Calculated properties

reaction MoHCp(CO)2* → MoCp(CO)2* + H* on Mo(110) by harmonic transition-state theory on optB88-vdW//rev-vdW-DF2 (remark: the same calculation in rev-vdW-DF2 missed its lab check on barriers) -> log₁₀ of the forward rate constant kf (s⁻¹) at 200 °C 12.9, log₁₀ of the forward rate constant kf (s⁻¹) at 300 °C 13.0, log₁₀ of the forward rate constant kf (s⁻¹) at 400 °C 13.1, log10 of the site-normalized backward rate constant in s⁻¹ at unit coverages, 300 °C 9.2
reaction Ti(N(CH3)2)2CpN* → Ti(N(CH3)2)CpN* + N(CH3)2* on N/Ti-terminated TiN(100) by harmonic transition-state theory on r²SCAN+rVV10//rev-vdW-DF2 (remark: the same calculation in rev-vdW-DF2 missed its lab check on barriers; the saddle has no imaginary mode on a rigid slab; the barrier may be too low, as DFT didn't follow the whole path) -> log₁₀ of the forward rate constant kf (s⁻¹) at 200 °C 7.0, log₁₀ of the forward rate constant kf (s⁻¹) at 300 °C 8.0, log₁₀ of the forward rate constant kf (s⁻¹) at 400 °C 8.7, log10 of the site-normalized backward rate constant in s⁻¹ at unit coverages, 300 °C 2.0
decomposition of surface-bound RuO₃(OH) to surface-bound RuO₃ and OH on aluminum-terminated RuAl(100) by harmonic transition-state theory on optB88-vdW//rev-vdW-DF2 (remark: the same calculation in rev-vdW-DF2 missed its lab check on barriers) -> log₁₀ of the forward rate constant kf (s⁻¹) at 200 °C 9.7, log₁₀ of the forward rate constant kf (s⁻¹) at 300 °C 10.3, log₁₀ of the forward rate constant kf (s⁻¹) at 400 °C 10.8, log10 of the site-normalized backward rate constant in s⁻¹ at unit coverages, 300 °C 10.0
decomposition of surface-bound SiClOH to surface-bound OH and SiCl on silicon-terminated Mo₃Si(110) by harmonic transition-state theory on r²SCAN+rVV10//rev-vdW-DF2 (remark: the same calculation in rev-vdW-DF2 missed its lab check on barriers) -> log₁₀ of the forward rate constant kf (s⁻¹) at 200 °C 8.3, log₁₀ of the forward rate constant kf (s⁻¹) at 300 °C 9.1, log₁₀ of the forward rate constant kf (s⁻¹) at 400 °C 9.7, log10 of the site-normalized backward rate constant in s⁻¹ at unit coverages, 300 °C 9.9
loss of one H atom from adsorbed CHNH₂ to the Ru(0001) surface, leaving CNH₂* and H* by harmonic transition-state theory on r²SCAN+rVV10//rev-vdW-DF2 (remark: the same calculation in rev-vdW-DF2 missed its lab check on barriers) -> log₁₀ of the forward rate constant kf (s⁻¹) at 200 °C 13.0, log₁₀ of the forward rate constant kf (s⁻¹) at 300 °C 13.1, log₁₀ of the forward rate constant kf (s⁻¹) at 400 °C 13.1, log10 of the site-normalized backward rate constant in s⁻¹ at unit coverages, 300 °C 5.5
the reaction MoO(NH2)Cl3* → MoO(HCl)(NH)Cl2* on Mo/N-terminated β-Mo2N(001) by harmonic transition-state theory on RPBE//rev-vdW-DF2 (remark: only an estimate, as no saddle converged) -> log₁₀ of the forward rate constant kf (s⁻¹) at 200 °C -0.5, log₁₀ of the forward rate constant kf (s⁻¹) at 300 °C 1.9, log₁₀ of the forward rate constant kf (s⁻¹) at 400 °C 3.7, log10 of the reverse rate coefficient in s⁻¹ at 300 °C 10.9
the reaction NO* → N* + O* on Cu(111) by harmonic transition-state theory on RPBE//rev-vdW-DF2 -> log₁₀ of the forward rate constant kf (s⁻¹) at 200 °C -6.8, log₁₀ of the forward rate constant kf (s⁻¹) at 300 °C -3.5, log₁₀ of the forward rate constant kf (s⁻¹) at 400 °C -1.1, log10 of the site-normalized backward rate constant in s⁻¹ at unit coverages, 300 °C -0.8
loss of one H atom from adsorbed NH₂NH to the Rh(111) surface, leaving NH₂N* and H* by harmonic transition-state theory on RPBE//rev-vdW-DF2 -> log₁₀ of the forward rate constant kf (s⁻¹) at 200 °C 1.9, log₁₀ of the forward rate constant kf (s⁻¹) at 300 °C 4.0, log₁₀ of the forward rate constant kf (s⁻¹) at 400 °C 5.4, log10 of the site-normalized backward rate constant in s⁻¹ at unit coverages, 300 °C 0.3
the reaction CHOH* → COH* + H* on Co/Si-terminated CoSi2(110) by harmonic transition-state theory on r²SCAN+rVV10//rev-vdW-DF2 (remark: the same calculation in rev-vdW-DF2 missed its lab check on barriers) -> log₁₀ of the forward rate constant kf (s⁻¹) at 200 °C 3.4, log₁₀ of the forward rate constant kf (s⁻¹) at 300 °C 5.1, log₁₀ of the forward rate constant kf (s⁻¹) at 400 °C 6.3, log10 of the site-normalized backward rate constant in s⁻¹ at unit coverages, 300 °C 6.1
reaction Ta(CH3NCH2)(N(CH3)2)4* → Ta(N(CH3)2)4* + CH3NCH2* on Al-terminated Al3Ta(110) by harmonic transition-state theory on r²SCAN+rVV10//rev-vdW-DF2 (remark: the same calculation in rev-vdW-DF2 missed its lab check on barriers) -> log₁₀ of the forward rate constant kf (s⁻¹) at 200 °C 3.0, log₁₀ of the forward rate constant kf (s⁻¹) at 300 °C 5.0, log₁₀ of the forward rate constant kf (s⁻¹) at 400 °C 6.4, log10 of the site-normalized backward rate constant in s⁻¹ at unit coverages, 300 °C -1.3
nickel–ligand bond scission Ni(CH₃N(CH₃)CH₂C(CH₃)O)* → Ni* + CH₃N(CH₃)CH₂C(CH₃)O* on Al/Ni-terminated NiAl(110) by harmonic transition-state theory on r²SCAN+rVV10//rev-vdW-DF2 (remark: the same calculation in rev-vdW-DF2 missed its lab check on barriers) -> log₁₀ of the forward rate constant kf (s⁻¹) at 200 °C 0.2, log₁₀ of the forward rate constant kf (s⁻¹) at 300 °C 2.2, log₁₀ of the forward rate constant kf (s⁻¹) at 400 °C 3.6, log10 of the site-normalized backward rate constant in s⁻¹ at unit coverages, 300 °C 7.1
the reaction Ti(C6H6)* → Ti(cyclo[CCHCHCHCHCH])* + H* on Si-terminated C49-TiSi2(021) (axes a < c < b) by harmonic transition-state theory on optB88-vdW//rev-vdW-DF2 (remark: the same calculation in rev-vdW-DF2 missed its lab check on barriers) -> log₁₀ of the forward rate constant kf (s⁻¹) at 200 °C -7.8, log₁₀ of the forward rate constant kf (s⁻¹) at 300 °C -4.2, log₁₀ of the forward rate constant kf (s⁻¹) at 400 °C -1.7, log10 of the site-normalized backward rate constant in s⁻¹ at unit coverages, 300 °C -0.9
the reaction RuCl4* → RuCl3* + Cl* on Ru/Si-terminated CsCl-type RuSi(110) by harmonic transition-state theory on rev-vdW-DF2 (remark: this method missed its lab check on barriers; further bonds break past the saddle) -> log₁₀ of the forward rate constant kf (s⁻¹) at 200 °C 9.5, log₁₀ of the forward rate constant kf (s⁻¹) at 300 °C 10.1, log₁₀ of the forward rate constant kf (s⁻¹) at 400 °C 10.6, log10 of the site-normalized backward rate constant in s⁻¹ at unit coverages, 300 °C 9.7, common logarithm of the reaction probability per molecule striking the surface from the gas at 300 °C 0.0
AlCl2I* → AlClI* + Cl* on the Al-terminated θ-CuAl2(001) surface by harmonic transition-state theory on r²SCAN+rVV10//rev-vdW-DF2 (remark: the same calculation in rev-vdW-DF2 missed its lab check on barriers) -> log₁₀ of the forward rate constant kf (s⁻¹) at 200 °C 8.4, log₁₀ of the forward rate constant kf (s⁻¹) at 300 °C 9.1, log₁₀ of the forward rate constant kf (s⁻¹) at 400 °C 9.6, log10 of the site-normalized backward rate constant in s⁻¹ at unit coverages, 300 °C 9.4, common logarithm of the reaction probability per molecule striking the surface from the gas at 300 °C 0.0
Ni(NO)* → Ni* + NO* step on silicon-terminated NiSi₂(111) by harmonic transition-state theory on optB88-vdW//rev-vdW-DF2 (remark: the same calculation in rev-vdW-DF2 missed its lab check on barriers) -> log₁₀ of the forward rate constant kf (s⁻¹) at 200 °C 7.6, log₁₀ of the forward rate constant kf (s⁻¹) at 300 °C 8.2, log₁₀ of the forward rate constant kf (s⁻¹) at 400 °C 8.7
the reaction SiBrI3* → SiI3* + Br* on Si-terminated NbSi2(10-12) by harmonic transition-state theory on RPBE//rev-vdW-DF2 (remark: the path may rise further; it probably has a faster way to split; only an estimate, as no saddle converged; further bonds break past the saddle; the reactant is unbound in this method, so this means little) -> log₁₀ of the forward rate constant kf (s⁻¹) at 200 °C 11.0, log₁₀ of the forward rate constant kf (s⁻¹) at 300 °C 11.2, log₁₀ of the forward rate constant kf (s⁻¹) at 400 °C 11.3